First-principles data

Ag2BiSbO4 (space group C2), on the lattice of K2BiSbO4 | DFT-HSE06 | effective mass of electrons: 0.68 m₀
PPbF7 (space group P-1) | HISS | effective mass of electrons: 1.30 m₀
Pb2I3Br (space group P-3m1) | MN12-SX | effective mass of electrons: 0.61 m₀
CaTiN2 (space group I-42d) | MS1 (remark: doubtful) | effective mass of electrons: 1.51 m₀
K2SiBr6 (space group I4/m) | DFT (LDA) | effective mass of electrons: 0.45 m₀
β-vanadium pentoxide (space group P2_1/m), +2% biaxial strain in the (001) plane, other dimensions held | vdW-DF-C09 (remark: doubtful) | effective mass of electrons: 1.09 m₀
SrSnO3 (strontium stannate) (space group Imma), +3.6% uniaxial strain along [010] | GLLB-SC | effective mass of electrons: 0.34 m₀
Pb2SnTiO6 (space group Fm-3m) | DFT-r2SCAN | effective mass of electrons: 0.30 m₀
half-Heusler TiPdGe | DFT-r2SCAN | effective mass of electrons: 1.18 m₀
Cd2GeSe4 (space group I-4) | MS1 | effective mass of electrons: 0.15 m₀
NiSiS (space group Pca2_1) | MS-B86bl | effective mass of electrons: 1.10 m₀
BaTa2As2O11 (space group R-3m), +3% shear strain between [1-100] and [11-20] | DFT-r2SCAN | effective mass of electrons: 0.68 m₀